Computed values

Formula  Case  Functional  Effective coordination number of Cl  Mean bond length of Cl [Å]
Sc,Cl-codoped polar orthorhombic ZrO2 (Pca2₁) with Sc on 6.25% of cation sites and Cl on 3.12% of anion sites  σ = 0, single SQS configuration, Zr30Sc2O62Cl2  r²SCAN+rVV10  3.1  2.468